First-principles data

When a surface W atom (bonded to 10 W, and to N of the adsorbate; 0.1 Å above the adsorbate-free surface's top heavy atom) beside intact adsorbed NF3 on bare W(110) (coverage 0.88 per nm²) is calculated with r²SCAN+rVV10 (remark: at best metastable, as a reacted form is lower), the W-W bond length (min) is 2.74 Å, the maximum W–W bond length is 3.17 Å and the interatomic distance of the W-N bond (substrate to adsorbate) is 2.31 Å.